Calculations on the attack by water, facilitated by aqueous H2PO4⁻, that cleaves the Si–N linkage of a Si(NH2)2(OH)-NHSiH3 cluster representing silicon nitride (associative pathway, 3 additional explicit waters, etchant concentration 1 mol/L) with r2SCAN-D4/SMD//B3LYP-D4 (remark: this method missed its lab check) yield a Gibbs energy of the seventh transition state relative to the separated reactants (H transfer, 25 °C) of -16.5 kJ/mol, a relative Gibbs energy of adduct IM7 at 25 °C (separated reactants = 0) of -25.7 kJ mol⁻¹, a Gibbs energy of the eighth transition state relative to the separated reactants (Si-N breaks, 25 °C) of -11.9 kJ/mol and a Gibbs energy ΔG of the post-reactive complex relative to the reactants at infinite separation (25 °C) of -68.7 kJ mol⁻¹.